Simulation summary

DFT-HSE06 gives a neutral Li interstitial in BaZrP2 (R-3m) (28-atom cell) (remark: doubtful: the average over energy may be far from the value at the Fermi level itself, and can even change the other way) an electronic DOS in a window of about ±0.4 eV centered on the Fermi energy of 0.132 states/eV per atom.
MACE-MPA-0+D3(BJ) (machine-learned potential) gives InSb5Se4Te5 (Cm) (remark: without LO-TO splitting) a highest phonon wavenumber at q = 0 (without LO–TO splitting) of 185 cm-1.
DFT-r2SCAN predicts that a neutral $\mathrm{V_{Sr}}$ center in Sr$_{3}$Ta$_{4}$O$_{12}$ (Im$\bar{3}$) (38-atom supercell) has a mean outward NN displacement Δr around the defect of 0.079 Å and a maximum host-atom displacement Δr$_{max}$ of 0.166 Å.
DFT-r2SCAN predicts that a neutral $\mathrm{Co_{Nb}}$ center (next to 5 Al, 7 Co and 4 Nb) in NbCoAl (Amm2) (36-atom supercell) (remark: doubtful) has a mean outward NN displacement Δr around the defect of -0.030 Å and a maximum host-atom displacement Δr$_{max}$ of 0.158 Å.